DFT results

Q: What does rev-vdW-DF2 give for H2O on unpassivated, bare Mo(110) (0.89 intact molecules per nm²) (remark: at best metastable, as a reacted form is lower in r2SCAN+rVV10)?
A: The shortest bond from adsorbate O to surface Mo is 2.30 Å.